Formula  Case  Functional  Remark  E_vac − E_F [eV]
HfSTe  sheet, two layers, parallel, Te over S  PBEsol  doubtful  4.9
C  2D slab, 2L, parallel orientation, C eclipsing C  rev-vdW-DF2  doubtful  4.4
TaS2  2D slab, bilayer, 180° twist, S above a hollow site  LDA  -  6.2